DFT results

2D NbOBr2 (monolayer, NbOI2 prototype), ε_biaxial = +1%, nonpolar geometry using the polar state's lattice vectors by r2SCAN+rVV10 (remark: not checked against measurements) → energy relative to the polar form 75.46 meV per 8-atom cell
2D NbOCl2 (monolayer, NbOI2 prototype), at +4% biaxial strain, in a form with the cell's two metals shifted opposite ways, on the polar form's lattice by r2SCAN meta-GGA (remark: not checked against measurements) → energy relative to the polar form 19.31 meV per 8-atom cell
2D NbOI2 (monolayer, NbOI2 prototype), ε_biaxial = -4%, nonpolar geometry using the polar state's lattice vectors by r2SCAN meta-GGA (remark: not checked against measurements; it has no polar well) → energy relative to the polar form 0.0 meV per 8-atom cell